* pristine (100) surface of TiN, tetrakis(tert-butoxo)hafnium adsorbed, cell footprint 1.78 nm²: RPBE//r2SCAN+rVV10 (remark: not checked against measurements) molecular adsorption energy (negative if bound) 1.75 eV
* amorphous HfO2 with 6.7 OH per nm², tetrakis(dimethylamido)hafnium adsorbed on a full inhibitor layer of FC6H4NH2 (bound by FC6H4NH2 + OH* → C6H5NF* + H2O; 3.3 per nm²), 1.19 nm² cell: ωB97M-V//r2SCAN+rVV10 (remark: not checked against measurements; one patch of a glass that a learned potential made) molecular adsorption energy (negative if bound) -0.94 eV
* amorphous SiO2 with 4.1 OH/nm², RuO4 adsorbed on a full inhibitor layer of (dimethylamino)dimethyl(octyl)silane (bound by SiMe2(nOct)(NMe2) + H* → SiC10H23* + C2H7N; 2.8 per nm²), less one molecule per cell,, cell footprint 1.45 nm²: r2SCAN+rVV10 (remark: not checked against measurements; a better pose may have been missed; one patch of a glass that a learned potential made; the reference layer relaxed to a lower form; the slab has a lower form) molecular adsorption energy (negative if bound) -0.45 eV